DFT results

We ran harmonic transition-state theory on rev-vdW-DF2 on the loss of one O atom from adsorbed CCCH(O)O to the Mo(321) surface, leaving CCCHO* and O* (remark: this method missed its lab check on barriers) and found that its log10 k_fwd (s⁻¹) at 200 °C is 12.5, its log10 k_fwd (s⁻¹) at 300 °C is 12.7, its log10 k_fwd (s⁻¹) at 400 °C is 12.8 and its log10 of the reverse reaction rate per site in s⁻¹ at unit coverages and 300 °C is -1.0.
When the reaction Ru(chd)* + O* → Ru(cyclo[CH2CHCHCHCHCH])* + OH* on Ru(10-15) (chd: 1,3-cyclohexadiene) is calculated with harmonic transition-state theory on RPBE//rev-vdW-DF2 (remark: the barrier may be far too high, as the path may not begin at the reactant's lowest pose), the log10 of the forward rate constant in site⁻¹ s⁻¹ at 200 °C and unit coverages is -2.7, the log10 of the forward rate constant in site⁻¹ s⁻¹ at 300 °C and unit coverages is 0.0, the log10 of the forward rate constant in site⁻¹ s⁻¹ at 400 °C and unit coverages is 2.0 and the log10 of the reverse reaction rate per site in s⁻¹ at unit coverages and 300 °C is -0.9.
We ran harmonic transition-state theory on RPBE//rev-vdW-DF2 on the reaction CHCHCHCO* → CHCHCH* + CO* on Rh(211) and found that its log10 k_fwd (s⁻¹) at 200 °C is 13.0, its log10 k_fwd (s⁻¹) at 300 °C is 13.1, its log10 k_fwd (s⁻¹) at 400 °C is 13.1 and its log10 of the reverse reaction rate per site in s⁻¹ at unit coverages and 300 °C is 2.7.